First-principles data

Task: estimate the GGA-PBEsol result for orthorhombic Mo₅Ti₂Ta in Fmmm, No. 69.
Answer: density of states N(E) averaged over approximately E_F ± 0.4 eV 0.928 states/eV per atom